* Hf4ZrS2Se8 (P3m1): r2SCAN+D3(BJ) lattice parameter along the a axis 3.733 angstrom, unit cell dimension c 30.67 angstrom